| compound | case | theory | remark | result | measured |
|---|---|---|---|---|---|
| B2 RhGa | - | r²SCAN | - | cell parameter a 3.003 angstrom | a = 3.01 Å (CsCl type) |
| w-AlN | vacant nitrogen site paired with germanium replacing aluminum, charge +2, atom: N with 3 Al at 1.91 to 1.93 Å and 1 Ge at 1.92 Å, 1.9 Å from the defect | PBEsol ΔSCF on r2SCAN geometries | such values missed their lab check | change in nitrogen 1s binding energy from its perfect-crystal value 1.28 eV | - |
| chlorine-modified amorphous HfO2 (bare starting surface, 2.5 substitutions/nm², each replacing one O with 2 Cl) | 1.20 nm² cell | r2SCAN+rVV10 | a rebuilt layer, which a real surface needn't reach; one patch of a glass that a learned potential made | ⟨q_Bader⟩ before modification, surface Hf sites taking up 1 added Cl 2.67 e; average Bader charge on surface Hf atoms with 1 added Cl, after surface modification 2.67 e; pre-modification average Hf–O back-bond distance (bonds that remain unbroken) at surface Hf sites that bind 1 added Cl 2.148 angstrom; avg. Hf-O back bond length, modified surface, intact bonds, surface Hf with 1 added Cl 2.137 angstrom | - |
| oxidative attack of H2O2 on the In–N bond of the In(OH)2(H2O)–NH2 cluster model of InN in water | 3 further explicit waters, etchant at 1 mol/L, multistep oxidation | ωB97M-V/SMD//B3LYP-D4 | this method missed its lab check; includes the metal's uptake of water; the metal may hold too few waters | ΔE_elec of the reactant complex vs. separated reactants -79.3 kJ/mol; TS1 electronic energy relative to the free reactants (In-O bond forms) -39.5 kJ/mol; electronic energy ΔE of the intact-bond intermediate with a new non-aqua ligand on the metal, measured from the isolated reactants -77.8 kJ/mol; ΔE_elec of the product complex vs. separated reactants -153.3 kJ/mol | - |
| nitrogen-on-oxygen substitutional defect in amorphous indium-gallium-zinc oxide (In:Ga:Zn molar ratio of 3:1:1) | at an O site originally bonded to Ga at 1.83 Å, In at 2.07 Å, In at 2.20 Å, Fermi level at the conduction band minimum, against ½N2 and ½O2 | r²SCAN | a learned potential made the glass; not checked against measurements, and a related check on crystals missed; one site in one model; in a larger cell the conduction band may take its electrons | defect formation energy, q = -1 4.56 eV | - |
| Al0.25Ga0.75N (10-10) surface, otherwise clean | reaction H* + H* → H2(g) (recombinative desorption) at two bonded surface atoms (Ga-H and N-H), 1.29 nm² cell | transition-state theory on HSE06-D3(BJ)//r2SCAN+rVV10 | r2SCAN+rVV10 missed its lab check on barriers; one random arrangement of the alloy | log k (base 10, s⁻¹), 700 °C 0.9; log k (base 10, s⁻¹), 900 °C 3.0; log k (base 10, s⁻¹), 1100 °C 4.5 | - |
| N2H4 on 4H-SiC(0001) terminated by one H atom per surface Si atom | coverage 1.02 per nm², intact | r2SCAN+rVV10 | - | adsorbate net charge from Bader analysis -0.01 e; vacuum level shift upon adsorption 0.17 eV | - |
| diamond cubic Si | hydrogen interstitial paired with zinc at a substitutional site, charge 0, C1 but nearly Cs symmetry | RPBE at r2SCAN's lattice | - | defect bond length d_H-Si from a single-k-point calculation in the 64-site supercell 1.516 angstrom | - |